First-principles data

Ac3Al2RhO9 (P-3m1) was studied in r²SCAN, where its minimum Al–O interatomic distance equals 1.91 Å, its minimum Rh–O interatomic distance equals 2.03 Å and its minimum Ac–O interatomic distance equals 2.75 Å. Within r²SCAN, GaMn4Nb (F-43m, no. 216) is found to have a first-neighbor distance r(Mn–Mn) of 2.40 Å, a minimum Mn–Ga interatomic distance of 2.84 Å and a minimum Nb–Mn interatomic distance of 2.85 Å. Ce4NaS5 (I4/m, no. 87) was studied in r²SCAN, where its minimum Ce–S interatomic distance equals 2.89 Å and its minimum Na–S interatomic distance equals 2.90 Å. Within r²SCAN, Hf4ScN4 (I4/m, no. 87) is found to have a minimum Hf–N interatomic distance of 2.17 Å and a minimum Sc–N interatomic distance of 2.29 Å. Within r²SCAN, Ga2Co3La (P6/mmm, no. 191) is found to have a minimum Co–Ga interatomic distance of 2.46 Å, a first-neighbor distance r(Co–Co) of 2.50 Å and a minimum La–Co interatomic distance of 2.81 Å. Within r2SCAN+U, AuCoO2 (P63/mmc, no. 194) is found to have a minimum Co–O interatomic distance of 1.92 Å and a minimum Au–O interatomic distance of 2.09 Å. C17H12MnNO4 (P-1, no. 2) was studied in r2SCAN+rVV10, where its minimum H–C interatomic distance equals 1.08 Å, its minimum C–O interatomic distance equals 1.15 Å, its minimum N–C interatomic distance equals 1.29 Å, its first-neighbor distance r(C–C) equals 1.38 Å and its minimum Mn–C interatomic distance equals 1.77 Å. KTl(SeH)2 (I4/m) was studied in r²SCAN, where its minimum H–Se interatomic distance equals 1.48 Å, its minimum Tl–Se interatomic distance equals 3.28 Å and its minimum K–Se interatomic distance equals 3.38 Å.